Computed values

[LDA] Ca4PBr5 in C2/m, Sb incorporated on the P sublattice (Sb_P), on 1 of 4 sublattice sites (remark: doubtful: it includes the strain energy of another functional's geometry): energy of substitution = 1.01 eV
[r2SCAN+D4] gamma-TeO2 in P212121, (100) surface, 6.4 Å film: ionization energy = 6.64 eV
[PBEsol+U] Cr2O3 in Immm (remark: not the ground state): highest spin moment of any atom = 2.914 μB; vs expt.: Cr2O3 (corundum, R-3c): ordered moment 2.76 μB (for Cr, extrapolated to 0 K)
[PBEsol] Ga6Al9As2P10Sb3 in P1, far pair (remark: doubtful: the reference from which the result counts may be unsound): pair interaction energy (negative = attractive) = 0.025 eV
[PBEsol] HfZr2Ru3 in P-3m1: lowest zone-center optical phonon frequency (negative if imaginary) = 84.75 cm-1
[HSE06] (110)-oriented Hf3Zn2 surface in P4/mmm, 4.6 Å thick layer (remark: doubtful: it includes the strain energy of another functional's geometry): γ_surf = 1.87 J/m²
[r2SCAN+rVV10] (11-20)-oriented ordered InP0.5As0.5 surface in P-6m2, 9.7 Å thick layer: WF = 5.28 eV
[PBEsol] (10-11)-oriented V6Fe7 surface in R-3m, 7.8 Å thick layer (remark: doubtful): mean density of states in a window of roughly ±0.2 eV centred on E_F = 1.356 states/eV per atom, spin polarisation in the vicinity of the Fermi level = -1.15 %, highest spin moment of any atom = 2.355 μB